First-principles data

When rock-salt magnesium selenide (space group Fm-3m) is calculated with DFT-LDA, the total energy per atom referenced to the zinc-blende (B3) structure is -57.55 meV/atom.
When BeSe (space group P63/mmc) is calculated with GFN1-xTB (tight binding), the total energy per atom referenced to the zinc-blende (B3) structure is 777.1 meV/atom.
We ran HSE06 hybrid DFT on AlAs (space group P42/mnm) (remark: doubtful: it includes the strain energy of another functional's geometry) and found that its total energy per atom referenced to the zinc-blende (B3) structure is 70.50 meV/atom.
We ran RPA@r2SCAN on B1 beryllium telluride and found that its total energy per atom referenced to the zinc-blende (B3) structure is 606.1 meV/atom.
We ran HSE06+D3(BJ) on cinnabar (HgS) (space group P3221) (remark: doubtful: it includes the strain energy of another functional's geometry) and found that its total energy per atom referenced to the zinc-blende (B3) structure is -3.43 meV/atom.
When gallium monophosphide (GaP) (space group P-6m2) is calculated with RPA@r2SCAN, the total energy per atom referenced to the zinc-blende (B3) structure is 664.1 meV/atom.
When β-beryllium monoxide is calculated with MACE-MPA-0 (machine-learned potential), the total energy per atom referenced to the zinc-blende (B3) structure is 6.81 meV/atom.
When wurtzite boron monophosphide is calculated with RPA@r2SCAN, the total energy per atom referenced to the zinc-blende (B3) structure is 15.14 meV/atom.
We ran GFN1-xTB (tight binding) on AlP (space group P42/mnm) and found that its total energy per atom referenced to the zinc-blende (B3) structure is 41.36 meV/atom.
When wurtzite AlSb (space group P63mc) is calculated with DFT (PBEsol), the total energy per atom referenced to the zinc-blende (B3) structure is 6.41 meV/atom.
We ran DFT-LDA on B8 magnesium telluride (remark: doubtful: it includes the strain energy of another functional's geometry) and found that its total energy per atom referenced to the zinc-blende (B3) structure is -23.86 meV/atom.
We ran RPA@r2SCAN on SiGe (space group P-6m2) and found that its total energy per atom referenced to the zinc-blende (B3) structure is 16.06 meV/atom.